First-principles data

clean (010) face of orthorhombic NiSi (Pnma, shortest axis b), surface Si atom (bonded to 4 Ni and Si, and to Cl of the adsorbate; 0.1 Å above the adsorbate-free surface's top heavy atom) beside reacted SiH2Cl2 (split into ClH2Si (on Ni and Si) and Cl (on Si)), coverage 0.89 per nm² / RPBE ΔSCF on r²SCAN+rVV10 geometries (remark: its lab check passed, but had no case like this; the thin slab distorts; the surface is metastable, as it has a lower form; other products may be lower) / E_B(Si 2p3/2) (E_F = 0, calibrated to one experimental line): 99.92 eV / Si 2p3/2 CLS relative to the substrate component: 0.25 eV
Si(100)-(2×1):H with H–Si–Si–H dimers, surface Si atom (bonded to H and 2 Si, and to F of the adsorbate; 0.1 Å above the adsorbate-free surface's top heavy atom; one of 2 alike) beside reacted XeF2 (split into Xe (with no bond to the surface) and 2 × F (on Si)), coverage 0.85 per nm² / HSE06 ΔSCF on r²SCAN+rVV10 geometries (remark: its lab check passed, but had no case like this; other products may be lower) / binding energy E_b of the silicon 2p3/2 level with respect to the vacuum level of the surface without adsorbates (calibrated to one measured line): 105.27 eV / Si 2p3/2 CLS relative to the substrate component: 1.36 eV
amorphous Si3N4 with 4.3 NH2 and 4.3 NH per nm², surface Si atom (bonded to 3 N, and to N of the adsorbate; 1.4 Å below the adsorbate-free surface's top heavy atom) beside intact adsorbed BuNH2, coverage 0.86 per nm² / r²SCAN ΔSCF on r²SCAN+rVV10 geometries (remark: its lab check passed, but had no case like this; one small patch, and a learned potential made the glass; the surface is metastable, as it has a lower form; a bond of the surface opens) / binding energy E_b of the silicon 2p3/2 level with respect to the vacuum level of the surface without adsorbates (calibrated to one measured line): 106.35 eV / Si 2p3/2 CLS relative to the substrate component: 1.11 eV / initial-state contribution to the substrate-referenced silicon 2p3/2 binding-energy shift: 0.85 eV / final-state component of the Si 2p3/2 CLS (referenced to the substrate line): 0.26 eV
amorphous SiO2 after drying, with 1.4 free OH/nm² and exposed, strained Si centers, surface Si atom (bonded to 4 O, and to N of the adsorbate; 1.4 Å below the adsorbate-free surface's top heavy atom) beside intact adsorbed Hf(NEtMe)4, coverage 0.69 per nm² / HSE06 ΔSCF on r²SCAN+rVV10 geometries (remark: its lab check passed, but had no case like this; one small patch, and a learned potential made the glass; the surface is metastable, as it has a lower form; at best metastable, as a reacted form is lower) / binding energy E_b of the silicon 2p3/2 level with respect to the vacuum level of the surface without adsorbates (calibrated to one measured line): 108.99 eV / Si 2p3/2 CLS relative to the substrate component: 0.14 eV